Computed values

- Al3BC (No. 156): r2SCAN meta-GGA calculated band-gap energy 0.00 eV
- CsNb8Si2Te8 (No. 83): r2SCAN+rVV10 ⟨γ⟩_Wulff 0.24 J/m², Wulff area fraction of the main facet family 65 %, flatness of the minimum-surface-energy crystal shape 1, Wulff shape elongation 7.13, sphericity of the equilibrium crystal shape 0.64, formation energy ΔEf for a 5 nm crystallite -0.725 eV per atom
- MgB2S4 (No. 84): r2SCAN+rVV10 volume per atom 22.9 Å³ per atom
- AgBe2AlTe4 (No. 31): r2SCAN+rVV10 volume per atom 26.1 Å³ per atom
- Nd2Cu(SO4)2(TeO3)2 (No. 2): r2SCAN+U density ρ 5.00 g/cc, energy above the convex hull of competing phases -15 meV atom⁻¹
- sarcopside-type trimagnesium phosphate: HSE06 hybrid DFT calculated band-gap energy 7.28 eV
- LiLaLuBiO6 (P21): r2SCAN meta-GGA magnetic moment 0.00 μB/atom
- LaGeBi2 (No. 51), (001)-oriented surface: optB86b-vdW γ_surf 0.25 J/m²
- ZrIr (No. 51): r2SCAN meta-GGA ΔEf -0.96 eV per atom
- Ba3Y4O9 (No. 155), (01-12)-oriented surface: r2SCAN meta-GGA (remark: perhaps lowered by a distortion) γ_surf 0.89 J/m²
- MnHAsO3 (No. 162): r2SCAN+U+rVV10 shear elastic modulus 12 GPa, Young modulus 30 GPa
- Mg3In2Sn3As8 (P-42m), Ge on In's site: the study of a defect (r2SCAN+rVV10, against HSE06's band edges) defect formation enthalpy at mid-gap EF under the growth conditions most favourable to the defect -0.63 eV
- Ba2PdH4 (P21/c), neutral Ba vacancy, Ba-rich: r2SCAN+rVV10 formation energy E_f 3.48 eV
- Pt5Cu (No. 139): DFT (PBEsol) ΔEf -0.07 eV per atom
- MoBe2 (Fd-3m): phonons alone in PBEsol, at 300 K electronic mean free path ℓ at T = 300 K 15.0 nm
- NiCrP2S6 (P21): HSE06 hybrid DFT calculated minimum direct energy gap 1.13 eV
- silver sulphide (Ag2S) (No. 63): HSE06 hybrid DFT ΔEf -0.15 eV per atom [expt.: Ag2S (α): formation enthalpy -32.6 kJ/mol, or -0.113 eV/atom (298.15 K)]
- Ga3P6N13 (No. 160), (21-31)-oriented surface: r2SCAN meta-GGA (remark: may be polar) γ_surf 2.04 J/m²
- TlYCl6 (No. 14): r2SCAN+rVV10 shear elastic modulus 15 GPa, Young modulus 38 GPa
- LiRh4In5 (No. 12): r2SCAN+rVV10 density ρ 10.06 g/cc, energy above the convex hull of competing phases 14 meV atom⁻¹, E_coh per atom 4.32 eV per atom, total DOS at the Fermi energy 0.28 per eV per atom
- TaCr2C2As (No. 194): r2SCAN meta-GGA density ρ 9.10 g/cc, energy above the convex hull of competing phases 30 meV atom⁻¹, E_coh per atom 5.84 eV per atom, total DOS at the Fermi energy 0.40 per eV per atom
- Sr2LaIr8Ge6Si2Bi (No. 123): r2SCAN meta-GGA bulk modulus B0 127 GPa
- niobium digermanide (NbGe2) (No. 66): r2SCAN meta-GGA mean formation energy of a set of vacancies 1.58 eV
- Ni12In2AlTe2 (No. 107): r2SCAN meta-GGA (remark: the magnetic order is undecided) magnetic moment 0.11 μB/atom
- La3BiO3 (No. 58): r2SCAN meta-GGA magnetic moment 0.00 μB/atom
- Cu2HgGeTe2S2 (No. 42): r2SCAN meta-GGA volume per atom 24.2 Å³ per atom
- PdW4S8 (No. 186): r2SCAN meta-GGA shear elastic modulus 38 GPa, Young modulus 97 GPa
- Mg8In11Sn8As27 (No. 119): r2SCAN+rVV10 density ρ 4.92 g/cc, E_coh per atom 3.21 eV per atom
- Th3SiC (No. 63): DFT (PBEsol) bulk modulus B0 93 GPa
- ScTi6N9 (No. 148): r2SCAN meta-GGA volume per atom 11.1 Å³ per atom
- LiMg3InO5 (Cm): r2SCAN+rVV10 magnetic moment 0.00 μB/atom
- Mg15Zn4O19 (R-3): HSE06 hybrid DFT magnetic moment 0.00 μB/atom